2 H added to a regular C-C bond near the interface of SiO2 on polar-face 4H-SiC (model 4), 4H-SiC(0001) Si-face/SiO2, interface no. 1, 1.1 Å on the semiconductor side by HISS (remark: one site in one model; a metastable level in HSE06; the passivant doesn't stay bonded at the defect; its depth differs with its charge; the same calculation in HSE06 missed its lab check) -> defect level (+2/+1) above EV of 4H-SiC 1.25 eV